First-principles data

Crystal	Symmetry	Method	Result	expt.
La2GeSiTe	R3m	r²SCAN+rVV10	crystal density 6.21 g cm⁻³; formation energy ΔEcp relative to the most competing phases 12 meV/atom; cohesive energy 5.20 eV/atom; total DOS at the Fermi energy 0.42 per eV per atom	-
Ba3N	P6_3/mcm	r²SCAN+D3	crystal density 3.95 g cm⁻³; formation energy ΔEcp relative to the most competing phases -1 meV/atom; total DOS at the Fermi energy 0.68 per eV per atom	-
MgS2O7	P-1	r²SCAN+rVV10	crystal density 2.55 g cm⁻³; formation energy ΔEcp relative to the most competing phases -62 meV/atom; cohesive energy 4.62 eV/atom	-
Fe2N	P-1	r2SCAN	crystal density 6.81 g cm⁻³; formation energy ΔEcp relative to the most competing phases 82 meV/atom; cohesive energy 4.73 eV/atom; total DOS at the Fermi energy 0.47 per eV per atom	Fe2N (phase not stated): density 7.08 g/cm³ (X-ray density)
CsScPd5Te2	P4/mmm	r²SCAN+rVV10	crystal density 7.91 g cm⁻³; formation energy ΔEcp relative to the most competing phases -6 meV/atom; cohesive energy 4.36 eV/atom; total DOS at the Fermi energy 0.41 per eV per atom	-
LiAlO2	P4/nmm	r2SCAN	crystal density 2.68 g cm⁻³; formation energy ΔEcp relative to the most competing phases 140 meV/atom; cohesive energy 5.54 eV/atom	LiAlO2 (phase not stated): density 2.55 g/cm³
ZnGeTe2	P3m1	r²SCAN+rVV10	crystal density 5.82 g cm⁻³; formation energy ΔEcp relative to the most competing phases 65 meV/atom; cohesive energy 2.92 eV/atom	-
PbSeO4	P21/c	r²SCAN+rVV10	crystal density 6.57 g cm⁻³; formation energy ΔEcp relative to the most competing phases -108 meV/atom; cohesive energy 3.96 eV/atom	density 6.37 g/cm³ (293 K)
Pr2SiO4(CN2)	P-1	r²SCAN+rVV10	crystal density 5.13 g cm⁻³; formation energy ΔEcp relative to the most competing phases -31 meV/atom	-
MoSeS	P3m1	vdW-DF3-opt2	crystal density 6.05 g cm⁻³; formation energy ΔEcp relative to the most competing phases 39 meV/atom; total DOS at the Fermi energy 0.05 per eV per atom	-
NaInO	Cmcm	r2SCAN	crystal density 4.97 g cm⁻³; formation energy ΔEcp relative to the most competing phases 59 meV/atom; cohesive energy 3.39 eV/atom; total DOS at the Fermi energy 0.10 per eV per atom	-
LiBaYTe3	Cmcm	r2SCAN	crystal density 5.22 g cm⁻³; formation energy ΔEcp relative to the most competing phases -15 meV/atom; cohesive energy 4.17 eV/atom	-
PoCl4	I4_1/amd	r²SCAN+rVV10	crystal density 4.58 g cm⁻³; formation energy ΔEcp relative to the most competing phases 53 meV/atom; cohesive energy 2.40 eV/atom	-
HgBi4P2	C2/m	r²SCAN+rVV10	crystal density 8.74 g cm⁻³; formation energy ΔEcp relative to the most competing phases 110 meV/atom; cohesive energy 2.46 eV/atom; total DOS at the Fermi energy 0.06 per eV per atom	-
Li2MgGa2	R-3m	PBEsol	crystal density 3.71 g cm⁻³; total DOS at the Fermi energy 0.22 per eV per atom	-
KCuSe	P6_3/mmc	r2SCAN	crystal density 4.18 g cm⁻³; formation energy ΔEcp relative to the most competing phases 13 meV/atom; cohesive energy 3.23 eV/atom	-